{"formula": "Cl on N's site beside Cl on N's site in free-standing monolayer h-BN", "xc": "rev-vdW-DF2", "remark": "not checked against measurements", "binding energy E_b (positive if bound) for neutral defects [eV]": 1.47}